First-principles data

## tetragonal Mn2LaGeSi (space group I4mm)
r²SCAN results
D(E) averaged from about 0.4 eV below to about 0.4 eV above E_F: 0.719 states/eV per atom
spin polarization around the Fermi energy: -13.23 %
largest on-site spin moment: 3.423 μ_B

## orthorhombic Rh3Fe2Cr (space group Cmmm)
PET-OMat-S (machine-learned potential) results
bulk elastic modulus: 130 GPa

## monoclinic BiZnMgSbN4 (space group Pc)
r²SCAN results
average electron effective mass: 0.66 m_e

## tetragonal AlCoIrTi (110) surface (space group P4mm), slab thickness = 6.4 Å
GGA-PBEsol results
theoretical electronic band gap: 0.00 eV

## trigonal VW3S7Se (space group P3m1), Br_Se, 1 of 4 replaced
r2SCAN+D3(BJ) results
energy of substitution: 0.96 eV

## tetragonal Sn3RuSr (100) surface (space group I4mm), slab thickness = 9.6 Å
r2SCAN+SOC results
surface formation energy: 0.77 J m-2

## SrPdP (space group P213), (001) surface, 12.7 Å film
HSE results
D(E) averaged from about 0.2 eV below to about 0.2 eV above E_F: 0.295 states/eV per atom

## Ba2Mg4SbAsBi2 (space group Cm)
GAM results
mean atomic volume: 34.2 Å³ per atom